amorphous Ga-Zn oxide (Ga:Zn = 5:1), O atom (neighbours Ga at 1.81 Å (which has 4 O), Ga at 1.93 Å (5 O), Zn at 1.97 Å (4 O); 2.85 Å from the defect) at an O vacancy (charge +2; the missing O was bonded to 2 Ga and 1 Zn; nearest metals Ga at 1.6 Å, Ga at 2.4 Å, Zn at 2.8 Å, Ga at 3.4 Å and Ga at 3.6 Å), 1 eV broadening, energy scale calibrated to ZnO's measured peak; r2SCAN with a full core hole (remark: such values missed their lab check; a learned potential made the glass); onset energy of the oxygen K-edge NEXAFS spectrum at the 0.25 Mb level 532.56 eV; O K-edge XAS centroid (528–548 eV) 538.44 eV; position of the 1st of 3 absorption peaks at the O K edge 534.6 eV; photon energy of O K-edge absorption peak 2 of 3 539.6 eV; O K-edge XANES peak position (peak 3 of 3) 541.3 eV
amorphous In-Zn oxide (In:Zn = 1:1), O atom (of those within 4 Å) whose 1s level changes most at an O vacancy (charge 0); LAK with a full core hole on r2SCAN geometries (remark: such values missed their lab check; a learned potential made the glass; some sites may ionize in a larger cell; some sites aren't minima in HSE06; some sites include a lasting rearrangement of the glass); O K-edge XANES onset at 0.25 Mb (mean of the 7 sites with 1 In and 3 Zn nearest neighbours, broadened by 1 eV, energy scale aligned to the measured ZnO peak) 531.75 eV; site-averaged O K-edge XANES centroid (25 sites, range 528–548 eV, broadening 1 eV, aligned to the experimental ZnO peak) 538.35 eV; center of gravity of the O K-edge absorption spectrum between 528 and 548 eV (broadened by 1 eV, calibrated against the measured peak of ZnO, lowest of 25 sites) 537.93 eV; O K-edge absorption centroid (528–548 eV, 1 eV broadening, calibrated to the measured ZnO peak, maximum over 25 sites) 538.74 eV; 1σ spread of the O K-edge absorption centroid over 25 sites 0.23 eV; normalized first moment of the O K-edge XAS (528 to 548 eV, 1 eV broadening, aligned to the measured ZnO peak), averaged across the 10 sites with bonds to 2 In and 2 Zn 538.28 eV
amorphous In-Ga-Zn oxide (In:Ga:Zn = 1:2:1), O atom (neighbours Ga at 1.83 Å (which has 4 O), Ga at 1.87 Å (4 O), Zn at 1.93 Å (4 O)), defect-free, quenched sample 7, 1 eV broadening, energy scale calibrated to ZnO's measured peak; r2SCAN with half a core hole (remark: such values missed their lab check; a learned potential made the glass); onset energy of the oxygen K-edge NEXAFS spectrum at the 0.25 Mb level 533.09 eV; O K-edge XAS centroid (528–548 eV) 539.14 eV; position of the 1st of 2 absorption peaks at the O K edge 536.9 eV; photon energy of O K-edge absorption peak 2 of 2 543.4 eV
non-crystalline In-Ga oxide of metal composition In:Ga = 1:2, O atom (neighbours Ga at 1.82 Å (which has 4 O), Ga at 1.87 Å (4 O), In at 2.14 Å (5 O)), defect-free, melt-quenched sample 7, broadened by 1 eV, energy scale aligned to the experimental peak of ZnO; LAK with a full core hole on r2SCAN geometries (remark: such values missed their lab check; a learned potential made the glass); onset energy of the oxygen K-edge NEXAFS spectrum at the 0.25 Mb level 532.61 eV; O K-edge XAS centroid (528–548 eV) 538.66 eV; position of the 1st of 4 absorption peaks at the O K edge 534.2 eV; photon energy of O K-edge absorption peak 2 of 4 536.7 eV; O K-edge XANES peak position (peak 3 of 4) 538.2 eV; oxygen K-edge absorption peak energy (4th of 4 peaks) 540.3 eV
amorphous indium gallium zinc oxide with an atomic ratio of In:Ga:Zn = 3:1:2, hydroxyl's O at interstitial H (charge +1); r2SCAN with a full core hole (remark: such values missed their lab check; a learned potential made the glass; some sites aren't minima in HSE06; some sites include a lasting rearrangement of the glass); ⟨E_onset⟩ of the O K edge (mean of 6 sites coordinated to 3 In, σ_abs = 0.25 Mb, broadening 1 eV, aligned to exp. ZnO peak) 533.14 eV; site-averaged O K-edge XANES centroid (29 sites, range 528–548 eV, broadening 1 eV, aligned to the experimental ZnO peak) 539.32 eV; center of gravity of the O K-edge absorption spectrum between 528 and 548 eV (broadened by 1 eV, calibrated against the measured peak of ZnO, lowest of 29 sites) 538.62 eV; O K-edge absorption centroid (528–548 eV, 1 eV broadening, calibrated to the measured ZnO peak, maximum over 29 sites) 540.17 eV; 1σ spread of the O K-edge absorption centroid over 29 sites 0.30 eV; O K-edge XAS centroid (528–548 eV, 1 eV broadening, calibrated to the measured ZnO peak, averaged over the 3 O sites bonded to 2 In) 539.23 eV
amorphous In-Zn oxide (In:Zn = 1:3), O atom (neighbours Zn at 1.97 Å (which has 4 O), Zn at 2.00 Å (4 O), Zn at 2.03 Å (4 O), Zn at 2.15 Å (4 O); 2.53 Å from the defect) at an O vacancy (charge +2; the missing O was bonded to 4 Zn; nearest metals Zn at 2.2 Å, Zn at 2.4 Å, Zn at 2.5 Å, Zn at 2.8 Å and Zn at 3.5 Å), 1 eV broadening, energy scale calibrated to ZnO's measured peak; r2SCAN with half a core hole (remark: such values missed their lab check; a learned potential made the glass); onset energy of the oxygen K-edge NEXAFS spectrum at the 0.25 Mb level 531.31 eV; O K-edge XAS centroid (528–548 eV) 538.52 eV; position of the 1st of 2 absorption peaks at the O K edge 535.1 eV; photon energy of O K-edge absorption peak 2 of 2 543.6 eV
non-crystalline In-Zn oxide of metal composition In:Zn = 5:1, O atom (neighbours Zn at 2.06 Å (which has 4 O), In at 2.17 Å (5 O), In at 2.22 Å (6 O), In at 2.33 Å (5 O); 2.49 Å from the defect) at an O vacancy (charge 0; the missing O was bonded to 3 In and 1 Zn; nearest metals In at 2.1 Å, Zn at 2.1 Å, In at 2.1 Å, In at 2.4 Å and In at 3.8 Å), broadening of 1 eV, energy axis shifted so the ZnO peak matches experiment; r2SCAN with half a core hole (remark: such values missed their lab check; a learned potential made the glass; it may ionize in a larger cell); onset energy of the oxygen K-edge NEXAFS spectrum at the 0.25 Mb level 531.09 eV; O K-edge XAS centroid (528–548 eV) 537.75 eV; position of the 1st of 2 absorption peaks at the O K edge 533.2 eV; photon energy of O K-edge absorption peak 2 of 2 538.0 eV
non-crystalline In-Zn oxide of metal composition In:Zn = 2:1, O atom (neighbours Zn at 1.96 Å (which has 5 O), In at 2.07 Å (5 O), In at 2.25 Å (6 O), In at 2.30 Å (6 O)), defect-free, melt-quenched sample 5, broadened by 1 eV, energy scale aligned to the experimental peak of ZnO; r2SCAN with a full core hole (remark: such values missed their lab check; a learned potential made the glass); onset energy of the oxygen K-edge NEXAFS spectrum at the 0.25 Mb level 531.69 eV; O K-edge XAS centroid (528–548 eV) 538.41 eV; position of the 1st of 4 absorption peaks at the O K edge 534.6 eV; photon energy of O K-edge absorption peak 2 of 4 538.8 eV; O K-edge XANES peak position (peak 3 of 4) 543.1 eV; oxygen K-edge absorption peak energy (4th of 4 peaks) 545.6 eV
amorphous InGaZnO4 of low density (5.24 g/cm³), O atom (neighbours Ga at 1.91 Å (which has 4 O), In at 2.18 Å (5 O), In at 2.22 Å (6 O), In at 2.23 Å (6 O)), defect-free, quenched sample 8, 1 eV broadening, energy scale calibrated to ZnO's measured peak; r2SCAN with a full core hole (remark: such values missed their lab check; a learned potential made the glass); onset energy of the oxygen K-edge NEXAFS spectrum at the 0.25 Mb level 532.05 eV; O K-edge XAS centroid (528–548 eV) 538.35 eV; position of the 1st of 2 absorption peaks at the O K edge 534.5 eV; photon energy of O K-edge absorption peak 2 of 2 537.9 eV
non-crystalline In-Ga oxide of metal composition In:Ga = 1:1, O atom (neighbours Ga at 1.84 Å (which has 4 O), Ga at 1.86 Å (4 O), In at 2.16 Å (5 O); 3.61 Å from the defect) at an O vacancy (charge +2; the missing O was bonded to 1 In and 2 Ga; nearest metals Ga at 1.8 Å, In at 1.9 Å, Ga at 2.9 Å, Ga at 3.2 Å and In at 3.7 Å), broadening of 1 eV, energy axis shifted so the ZnO peak matches experiment; LAK with a full core hole on r2SCAN geometries (remark: such values missed their lab check; a learned potential made the glass); onset energy of the oxygen K-edge NEXAFS spectrum at the 0.25 Mb level 532.37 eV; O K-edge XAS centroid (528–548 eV) 538.76 eV; position of the 1st of 3 absorption peaks at the O K edge 534.1 eV; photon energy of O K-edge absorption peak 2 of 3 537.2 eV; O K-edge XANES peak position (peak 3 of 3) 542.9 eV
amorphous indium gallium zinc oxide with an atomic ratio of In:Ga:Zn = 2:2:1, O atom (neighbours Ga at 1.84 Å (which has 4 O), Ga at 1.88 Å (4 O), In at 2.14 Å (6 O)), defect-free, melt-quenched sample 8, broadened by 1 eV, energy scale aligned to the experimental peak of ZnO; r2SCAN with half a core hole (remark: such values missed their lab check; a learned potential made the glass); onset energy of the oxygen K-edge NEXAFS spectrum at the 0.25 Mb level 532.11 eV; O K-edge XAS centroid (528–548 eV) 538.85 eV; position of the 1st of 2 absorption peaks at the O K edge 535.9 eV; photon energy of O K-edge absorption peak 2 of 2 538.2 eV
amorphous Ga2O3, O atom (neighbours Ga at 1.87 Å (which has 4 O), Ga at 1.91 Å (4 O), Ga at 1.92 Å (3 O); 3.22 Å from the defect) at an O vacancy (charge 0; the missing O was bonded to 3 Ga; nearest metals Ga at 1.4 Å, Ga at 1.7 Å, Ga at 2.5 Å, Ga at 3.3 Å and Ga at 3.4 Å), broadening of 1 eV, energy axis shifted so the ZnO peak matches experiment; r2SCAN with a full core hole (remark: such values missed their lab check; a learned potential made the glass); onset energy of the oxygen K-edge NEXAFS spectrum at the 0.25 Mb level 532.52 eV; O K-edge XAS centroid (528–548 eV) 538.88 eV; position of the 1st of 3 absorption peaks at the O K edge 534.0 eV; photon energy of O K-edge absorption peak 2 of 3 538.0 eV; O K-edge XANES peak position (peak 3 of 3) 546.3 eV
amorphous In2O3, O atom (neighbours In at 2.07 Å (which has 5 O), In at 2.14 Å (5 O), In at 2.16 Å (6 O)), defect-free, melt-quenched sample 7, broadened by 1 eV, energy scale aligned to the experimental peak of ZnO; r2SCAN with a full core hole (remark: such values missed their lab check; a learned potential made the glass); onset energy of the oxygen K-edge NEXAFS spectrum at the 0.25 Mb level 531.28 eV; O K-edge XAS centroid (528–548 eV) 538.11 eV; position of the 1st of 3 absorption peaks at the O K edge 533.1 eV; photon energy of O K-edge absorption peak 2 of 3 535.1 eV; O K-edge XANES peak position (peak 3 of 3) 543.2 eV
non-crystalline In-Ga oxide of metal composition In:Ga = 2:1, O atom (neighbours Ga at 1.86 Å (which has 4 O), Ga at 1.88 Å (4 O), In at 2.08 Å (5 O); 1.87 Å from the defect) at an O vacancy (charge +2; the missing O was bonded to 3 In and 1 Ga; nearest metals Ga at 2.1 Å, In at 2.4 Å, In at 2.6 Å, Ga at 3.2 Å and In at 3.3 Å), broadening of 1 eV, energy axis shifted so the ZnO peak matches experiment; r2SCAN with half a core hole (remark: such values missed their lab check; a learned potential made the glass); onset energy of the oxygen K-edge NEXAFS spectrum at the 0.25 Mb level 532.58 eV; O K-edge XAS centroid (528–548 eV) 539.14 eV; position of the 1st of 2 absorption peaks at the O K edge 536.2 eV; photon energy of O K-edge absorption peak 2 of 2 546.0 eV
amorphous In-Ga-Zn oxide (In:Ga:Zn = 4:1:1), O atom (of a hydroxyl; neighbours Zn at 2.06 Å (which has 4 O), Zn at 2.15 Å (4 O), In at 2.25 Å (6 O); H at 0.973 Å; 0.97 Å from the defect) at interstitial H (charge +1; as a hydroxyl; nearest metals Zn at 2.4 Å, Zn at 2.5 Å, In at 2.6 Å, Ga at 2.6 Å and Ga at 2.8 Å), 1 eV broadening, energy scale calibrated to ZnO's measured peak; LAK with a full core hole on r2SCAN geometries (remark: such values missed their lab check; a learned potential made the glass); onset energy of the oxygen K-edge NEXAFS spectrum at the 0.25 Mb level 533.63 eV; O K-edge XAS centroid (528–548 eV) 539.14 eV; position of the 1st of 3 absorption peaks at the O K edge 535.7 eV; photon energy of O K-edge absorption peak 2 of 3 537.5 eV; O K-edge XANES peak position (peak 3 of 3) 542.8 eV
non-crystalline Ga-Zn oxide of metal composition Ga:Zn = 1:5, O atom (neighbours Ga at 1.88 Å (which has 4 O), Zn at 1.97 Å (4 O), Zn at 2.01 Å (3 O), Zn at 2.03 Å (4 O); 3.19 Å from the defect) at an O vacancy (charge +2; the missing O was bonded to 2 Ga and 1 Zn; nearest metals Zn at 2.3 Å, Ga at 2.9 Å, Ga at 2.9 Å, Zn at 3.0 Å and Zn at 3.2 Å), broadening of 1 eV, energy axis shifted so the ZnO peak matches experiment; LAK with a full core hole on r2SCAN geometries (remark: such values missed their lab check; a learned potential made the glass; includes a lasting rearrangement of the glass); onset energy of the oxygen K-edge NEXAFS spectrum at the 0.25 Mb level 532.21 eV; O K-edge XAS centroid (528–548 eV) 538.69 eV; position of the 1st of 3 absorption peaks at the O K edge 533.8 eV; photon energy of O K-edge absorption peak 2 of 3 538.3 eV; O K-edge XANES peak position (peak 3 of 3) 540.7 eV
non-crystalline Ga-Zn oxide of metal composition Ga:Zn = 1:1, O atom (neighbours Ga at 1.93 Å (which has 4 O), Ga at 1.94 Å (4 O), Ga at 1.97 Å (4 O), Zn at 2.20 Å (4 O); 1.89 Å from the defect) at an O vacancy (charge +2; the missing O was bonded to 2 Ga and 1 Zn; nearest metals Ga at 1.7 Å, Ga at 2.0 Å, Zn at 2.3 Å, Ga at 2.6 Å and Ga at 2.7 Å), broadening of 1 eV, energy axis shifted so the ZnO peak matches experiment; LAK with a full core hole on r2SCAN geometries (remark: such values missed their lab check; a learned potential made the glass); onset energy of the oxygen K-edge NEXAFS spectrum at the 0.25 Mb level 533.20 eV; O K-edge XAS centroid (528–548 eV) 538.62 eV; position of the 1st of 3 absorption peaks at the O K edge 534.9 eV; photon energy of O K-edge absorption peak 2 of 3 538.2 eV; O K-edge XANES peak position (peak 3 of 3) 542.5 eV
amorphous indium gallium zinc oxide with an atomic ratio of In:Ga:Zn = 1:1:2, O atom (neighbours Ga at 1.88 Å (which has 4 O), Zn at 1.97 Å (4 O), Zn at 1.99 Å (4 O), Zn at 2.13 Å (5 O)), defect-free, melt-quenched sample 8, broadened by 1 eV, energy scale aligned to the experimental peak of ZnO; r2SCAN with half a core hole (remark: such values missed their lab check; a learned potential made the glass); onset energy of the oxygen K-edge NEXAFS spectrum at the 0.25 Mb level 532.59 eV; O K-edge XAS centroid (528–548 eV) 539.04 eV; position of the 1st of 3 absorption peaks at the O K edge 535.0 eV; photon energy of O K-edge absorption peak 2 of 3 537.7 eV; O K-edge XANES peak position (peak 3 of 3) 542.6 eV
amorphous In-Ga-Zn oxide (In:Ga:Zn = 1:4:1), O atom (neighbours Ga at 1.86 Å (which has 4 O), Ga at 1.88 Å (4 O), Ga at 1.92 Å (4 O)), defect-free, quenched sample 2, 1 eV broadening, energy scale calibrated to ZnO's measured peak; r2SCAN with a full core hole (remark: such values missed their lab check; a learned potential made the glass); onset energy of the oxygen K-edge NEXAFS spectrum at the 0.25 Mb level 533.13 eV; O K-edge XAS centroid (528–548 eV) 538.89 eV; position of the 1st of 3 absorption peaks at the O K edge 534.9 eV; photon energy of O K-edge absorption peak 2 of 3 538.1 eV; O K-edge XANES peak position (peak 3 of 3) 542.2 eV
amorphous indium gallium zinc oxide with an atomic ratio of In:Ga:Zn = 2:1:2, O atom (neighbours Zn at 1.92 Å (which has 4 O), Zn at 2.00 Å (4 O), In at 2.05 Å (6 O)), defect-free, melt-quenched sample 7, broadened by 1 eV, energy scale aligned to the experimental peak of ZnO; r2SCAN with a full core hole (remark: such values missed their lab check; a learned potential made the glass); onset energy of the oxygen K-edge NEXAFS spectrum at the 0.25 Mb level 530.97 eV; O K-edge XAS centroid (528–548 eV) 538.63 eV; position of the 1st of 4 absorption peaks at the O K edge 532.7 eV; photon energy of O K-edge absorption peak 2 of 4 535.0 eV; O K-edge XANES peak position (peak 3 of 4) 539.6 eV; oxygen K-edge absorption peak energy (4th of 4 peaks) 544.1 eV
amorphous In-Zn oxide (In:Zn = 1:5), O atom (of a hydroxyl; neighbours Zn at 2.04 Å (which has 4 O), Zn at 2.13 Å (4 O), Zn at 2.17 Å (5 O); H at 0.975 Å; 0.97 Å from the defect) at interstitial H (charge +1; as a hydroxyl; nearest metals Zn at 2.4 Å, Zn at 2.4 Å, Zn at 2.5 Å, Zn at 2.8 Å and Zn at 2.8 Å), 1 eV broadening, energy scale calibrated to ZnO's measured peak; r2SCAN with a full core hole (remark: such values missed their lab check; a learned potential made the glass); onset energy of the oxygen K-edge NEXAFS spectrum at the 0.25 Mb level 533.38 eV; O K-edge XAS centroid (528–548 eV) 539.10 eV; position of the 1st of 3 absorption peaks at the O K edge 536.1 eV; photon energy of O K-edge absorption peak 2 of 3 538.6 eV; O K-edge XANES peak position (peak 3 of 3) 542.3 eV
non-crystalline In-Zn oxide of metal composition In:Zn = 1:2, O atom (neighbours In at 2.09 Å (which has 5 O), In at 2.13 Å (6 O), In at 2.27 Å (6 O), Zn at 2.30 Å (5 O)), defect-free, melt-quenched sample 2, broadened by 1 eV, energy scale aligned to the experimental peak of ZnO; LAK with a full core hole on r2SCAN geometries (remark: such values missed their lab check; a learned potential made the glass); onset energy of the oxygen K-edge NEXAFS spectrum at the 0.25 Mb level 531.51 eV; O K-edge XAS centroid (528–548 eV) 538.12 eV; position of the 1st of 3 absorption peaks at the O K edge 533.0 eV; photon energy of O K-edge absorption peak 2 of 3 537.4 eV; O K-edge XANES peak position (peak 3 of 3) 539.9 eV
non-crystalline Ga-Zn oxide of metal composition Ga:Zn = 2:1, O atom (of a hydroxyl; neighbours Ga at 1.86 Å (which has 4 O), Zn at 1.93 Å (4 O); H at 1.001 Å; 1.0 Å from the defect) at interstitial H (charge +1; as a hydroxyl; nearest metals Zn at 2.3 Å, Ga at 2.4 Å, Zn at 2.6 Å, Zn at 2.8 Å and Ga at 3.1 Å), broadening of 1 eV, energy axis shifted so the ZnO peak matches experiment; r2SCAN with a full core hole (remark: such values missed their lab check; a learned potential made the glass); onset energy of the oxygen K-edge NEXAFS spectrum at the 0.25 Mb level 533.96 eV; O K-edge XAS centroid (528–548 eV) 539.88 eV; position of the only O K-edge absorption peak 540.0 eV
amorphous indium gallium zinc oxide with an atomic ratio of In:Ga:Zn = 1:3:2, O atom (neighbours Ga at 1.92 Å (which has 4 O), Ga at 1.99 Å (4 O), Ga at 2.07 Å (5 O), Zn at 2.16 Å (4 O)), defect-free, melt-quenched sample 5, broadened by 1 eV, energy scale aligned to the experimental peak of ZnO; r2SCAN with half a core hole (remark: such values missed their lab check; a learned potential made the glass); onset energy of the oxygen K-edge NEXAFS spectrum at the 0.25 Mb level 532.98 eV; O K-edge XAS centroid (528–548 eV) 538.84 eV; position of the 1st of 2 absorption peaks at the O K edge 534.8 eV; photon energy of O K-edge absorption peak 2 of 2 538.0 eV
non-crystalline In-Ga oxide of metal composition In:Ga = 1:5, O atom (neighbours Ga at 1.82 Å (which has 4 O), Ga at 1.86 Å (4 O), In at 2.23 Å (6 O)), defect-free, melt-quenched sample 3, broadened by 1 eV, energy scale aligned to the experimental peak of ZnO; r2SCAN with a full core hole (remark: such values missed their lab check; a learned potential made the glass); onset energy of the oxygen K-edge NEXAFS spectrum at the 0.25 Mb level 532.72 eV; O K-edge XAS centroid (528–548 eV) 538.54 eV; position of the 1st of 3 absorption peaks at the O K edge 534.7 eV; photon energy of O K-edge absorption peak 2 of 3 537.8 eV; O K-edge XANES peak position (peak 3 of 3) 539.7 eV
non-crystalline In-Ga oxide of metal composition In:Ga = 3:1, O atom (neighbours In at 2.14 Å (which has 5 O), In at 2.21 Å (5 O), In at 2.27 Å (5 O), In at 2.31 Å (6 O)), defect-free, melt-quenched sample 6, broadened by 1 eV, energy scale aligned to the experimental peak of ZnO; r2SCAN with half a core hole (remark: such values missed their lab check; a learned potential made the glass); onset energy of the oxygen K-edge NEXAFS spectrum at the 0.25 Mb level 531.08 eV; O K-edge XAS centroid (528–548 eV) 538.25 eV; position of the 1st of 3 absorption peaks at the O K edge 532.9 eV; photon energy of O K-edge absorption peak 2 of 3 537.5 eV; O K-edge XANES peak position (peak 3 of 3) 542.7 eV
amorphous indium gallium zinc oxide with an atomic ratio of In:Ga:Zn = 5:1:6, O atom (neighbours Zn at 1.96 Å (which has 4 O), Zn at 2.00 Å (4 O), In at 2.14 Å (5 O), In at 2.35 Å (6 O)), defect-free, melt-quenched sample 5, broadened by 1 eV, energy scale aligned to the experimental peak of ZnO; r2SCAN with a full core hole (remark: such values missed their lab check; a learned potential made the glass); onset energy of the oxygen K-edge NEXAFS spectrum at the 0.25 Mb level 531.82 eV; O K-edge XAS centroid (528–548 eV) 538.14 eV; position of the 1st of 2 absorption peaks at the O K edge 534.7 eV; photon energy of O K-edge absorption peak 2 of 2 537.5 eV
amorphous indium gallium zinc oxide with an atomic ratio of In:Ga:Zn = 10:1:1, O atom (neighbours In at 2.02 Å (which has 5 O), In at 2.08 Å (5 O), In at 2.12 Å (6 O)), defect-free, melt-quenched sample 7, broadened by 1 eV, energy scale aligned to the experimental peak of ZnO; r2SCAN with a full core hole (remark: such values missed their lab check; a learned potential made the glass); onset energy of the oxygen K-edge NEXAFS spectrum at the 0.25 Mb level 531.29 eV; O K-edge XAS centroid (528–548 eV) 538.22 eV; position of the 1st of 3 absorption peaks at the O K edge 533.7 eV; photon energy of O K-edge absorption peak 2 of 3 536.4 eV; O K-edge XANES peak position (peak 3 of 3) 538.8 eV
amorphous indium gallium zinc oxide with an atomic ratio of In:Ga:Zn = 1:1:4, O atom (neighbours Ga at 1.88 Å (which has 4 O), Zn at 1.95 Å (4 O), In at 2.16 Å (6 O)), defect-free, melt-quenched sample 6, broadened by 1 eV, energy scale aligned to the experimental peak of ZnO; r2SCAN with half a core hole (remark: such values missed their lab check; a learned potential made the glass); onset energy of the oxygen K-edge NEXAFS spectrum at the 0.25 Mb level 531.70 eV; O K-edge XAS centroid (528–548 eV) 538.64 eV; position of the 1st of 3 absorption peaks at the O K edge 533.5 eV; photon energy of O K-edge absorption peak 2 of 3 534.9 eV; O K-edge XANES peak position (peak 3 of 3) 538.1 eV
amorphous indium gallium zinc oxide with an atomic ratio of In:Ga:Zn = 3:2:1, O atom (neighbours Zn at 1.96 Å (which has 4 O), In at 1.99 Å (4 O), In at 2.07 Å (5 O)), defect-free, melt-quenched sample 2, broadened by 1 eV, energy scale aligned to the experimental peak of ZnO; r2SCAN with a full core hole (remark: such values missed their lab check; a learned potential made the glass); onset energy of the oxygen K-edge NEXAFS spectrum at the 0.25 Mb level 531.01 eV; O K-edge XAS centroid (528–548 eV) 538.29 eV; position of the 1st of 3 absorption peaks at the O K edge 532.6 eV; photon energy of O K-edge absorption peak 2 of 3 535.1 eV; O K-edge XANES peak position (peak 3 of 3) 542.6 eV
amorphous In-Ga-Zn oxide (In:Ga:Zn = 2:1:3), O atom (neighbours In at 2.12 Å (which has 6 O), In at 2.13 Å (6 O), In at 2.21 Å (6 O), In at 2.26 Å (6 O)), defect-free, quenched sample 7, 1 eV broadening, energy scale calibrated to ZnO's measured peak; LAK with a full core hole on r2SCAN geometries (remark: such values missed their lab check; a learned potential made the glass); onset energy of the oxygen K-edge NEXAFS spectrum at the 0.25 Mb level 531.78 eV; O K-edge XAS centroid (528–548 eV) 538.09 eV; position of the 1st of 3 absorption peaks at the O K edge 533.7 eV; photon energy of O K-edge absorption peak 2 of 3 537.9 eV; O K-edge XANES peak position (peak 3 of 3) 540.4 eV
amorphous indium gallium zinc oxide with an atomic ratio of In:Ga:Zn = 3:1:1, O atom (neighbours Ga at 1.93 Å (which has 5 O), Zn at 2.08 Å (5 O), In at 2.18 Å (6 O), In at 2.34 Å (6 O)), defect-free, melt-quenched sample 7, broadened by 1 eV, energy scale aligned to the experimental peak of ZnO; r2SCAN with a full core hole (remark: such values missed their lab check; a learned potential made the glass); onset energy of the oxygen K-edge NEXAFS spectrum at the 0.25 Mb level 531.77 eV; O K-edge XAS centroid (528–548 eV) 538.72 eV; position of the 1st of 5 absorption peaks at the O K edge 533.8 eV; photon energy of O K-edge absorption peak 2 of 5 536.8 eV; O K-edge XANES peak position (peak 3 of 5) 539.3 eV; oxygen K-edge absorption peak energy (4th of 5 peaks) 541.1 eV